Computed values

crystal	system	functional	remark	ΔE_removal at the most favorable site found, with any ligands drawn from the surface [eV]
AlN(10-10), with one OH on each top Al and one H on each top N, after replacing 4.3 OH per nm² by F	removal of one surface atom as AlF3(g), surface unit cell of 0.93 nm²	RPBE//r2SCAN+rVV10	not checked against measurements; an upper bound; the starting surface has a lower form	5.74
Br-adsorbed Al(110) (θ = 13.3 Br/nm², initially adsorbate-free surface)	removal of one surface atom as AlBr3(g), surface unit cell of 0.90 nm²	rev-vdW-DF2//r2SCAN+rVV10	not checked against measurements; a rebuilt layer, which a real surface needn't reach; an upper bound	1.08
silicon (100) surface, initially bare with p(2×2) buckled dimers, with 13.5 × 10¹⁴ Br atoms/cm² adsorbed	removal of one surface atom as SiBr4(g), surface unit cell of 1.18 nm²	HSE06//r2SCAN+rVV10	not checked against measurements; a rebuilt layer, which a real surface needn't reach; an upper bound	0.39
initially clean wurtzite ZnO(101̄0) surface after adsorption of 4.5 HBr molecules per nm²	removal of one surface atom as H2O(g), surface unit cell of 1.34 nm²	RPBE//r2SCAN+rVV10	not checked against measurements; an upper bound	1.59
initially clean monoclinic HfO₂(1̄11) with 5.3 HBr per nm² adsorbed	removal of one surface atom as HfBr4(g), surface unit cell of 1.31 nm²	RPBE//r2SCAN+rVV10	not checked against measurements; a rebuilt layer, which a real surface needn't reach; an upper bound	1.18
initially bare Ge(100), with buckled dimers (p(2×2)), after adsorbing 12.5 Cl per nm²	removal of one surface atom as GeCl2(g), 1.28 nm² cell	r2SCAN+rVV10	not checked against measurements; a rebuilt layer, which a real surface needn't reach; an upper bound	1.84
TiN(111), with a full layer of O in the places of the next N, after adsorbing 6.5 Cl per nm²	removal of one surface atom as TiCl3(g), surface unit cell of 0.93 nm²	rev-vdW-DF2//r2SCAN+rVV10	not checked against measurements; a rebuilt layer, which a real surface needn't reach; an upper bound	2.61
H-adsorbed Cu(100) (θ = 1.0 H/nm², initially adsorbate-free surface)	removal of one surface atom as CuH(g), surface unit cell of 1.01 nm²	r2SCAN+rVV10	not checked against measurements; an upper bound	4.37
initially bare Si0.5Ge0.5(100), with buckled dimers (p(2×2)), after adsorbing 3.3 HF per nm²	removal of one surface atom as GeH(g), surface unit cell of 1.23 nm²	rev-vdW-DF2//r2SCAN+rVV10	not checked against measurements; an upper bound; one random arrangement of the alloy	5.21
restructured a-SiO₂ with OH groups after adsorption of 1.4 HF molecules per nm²	removal of one surface atom as H2O(g), surface unit cell of 1.45 nm²	r2SCAN+rVV10	not checked against measurements; a rebuilt layer, which a real surface needn't reach; an upper bound; one patch of a glass that a learned potential made	0.86
initially bare Ir(111), after adsorbing 1.3 H per nm²	removal of one surface atom as IrH(g), 0.76 nm² cell	rev-vdW-DF2//r2SCAN+rVV10	not checked against measurements; an upper bound	8.68
(0001) surface of β-Si₃N₄ carrying 6.0 fluorine atoms and 6.0 NH groups per nm², following HF adsorption to a coverage of 5.3 nm⁻²	removal of one surface atom as NH3(g), surface unit cell of 1.50 nm²	HSE06//r2SCAN+rVV10	not checked against measurements; a rebuilt layer, which a real surface needn't reach; an upper bound	0.69
HBr-adsorbed a-InGaZnO₄ (3.4 HBr/nm², initially bare surface)	removal of one surface atom as ZnBr2(g), surface unit cell of 1.16 nm²	rev-vdW-DF2//r2SCAN+rVV10	not checked against measurements; a rebuilt layer, which a real surface needn't reach; an upper bound; one patch of a glass that a learned potential made	3.48